Simulation summary

trigonal MnCdTe$_2$ (#156), (11$\bar{2}$0) slab, 9.0 Å thick layer | GGA-PBE (remark: not the ground state) | EA 4.25 eV